DFT results

Task: estimate the DFT (r2SCAN) result for Co3ZnSn2 (space group P6/mmm).
Answer: net spin moment 0.73 μB per atom

Q: What does DFT (r2SCAN) give for Ti2GeO6 (space group P42/mnm)?
A: The net spin moment is 0.00 μB per atom.